Calculated properties

Formula & Symmetry & Case & Method & Remark & ω$_{max}$(Γ) [cm⁻¹] \\
\hline
AlBHfTi$_{2}$ & P4/mmm, no. 123 & - & r2SCAN & without LO-TO splitting & 695 \\
AuCu$_{4}$Zr & F$\bar{4}$3m, no. 216 & biaxial ε$_{∥}$ = -0.8%, (111) plane & PET-MAD-S 1.6 (machine-learned potential) & without LO-TO splitting & 345 \\
MgTaVO2F8 & Cm & - & HSE06+D3(BJ) & without LO-TO splitting & 1181 \\
Cs$_{2}$O$_{5}$P$_{2}$S & Imm2, no. 44 & biaxial ε$_{∥}$ = +1%, (001) plane & r2SCAN & without LO-TO splitting & 1254 \\
ScS (scandium monosulfide) & P6$_{3}$/mmc, no. 194 & - & PET-MAD-S 1.6 (machine-learned potential) & without LO-TO splitting & 312 \\
Cu$_{2}$PS$_{4}$ & I$\bar{4}$2m, no. 121 & biaxial ε$_{∥}$ = -1.2%, (001) plane & PBEsol & without LO-TO splitting & 503 \\
AlCo$_{3}$ & Fm$\bar{3}$m, no. 225 & - & r2SCAN & without LO-TO splitting & 361 \\
AlPdTe$_{4}$ & C2/m, no. 12 & biaxial ε$_{∥}$ = -0.8%, (001) plane & r2SCAN & without LO-TO splitting & 278 \\
Al$_{2}$O$_{6}$PbZr & P$\bar{3}$m1, no. 164 & - & PBEsol & without LO-TO splitting & 915 \\
AuRbS & Cmcm, no. 63 & - & r2SCAN & without LO-TO splitting & 324 \\
fluorite-type In$_{2}$Pt & - & +2.25% strain applied along the [110] axis & r2SCAN & without LO-TO splitting & 139 \\
ordered Mg$_{0.375}$Cd$_{0.125}$Zn$_{0.5}$S & P3m1, no. 156 & - & PET-OMAD-S (machine-learned potential) & without LO-TO splitting & 411 \\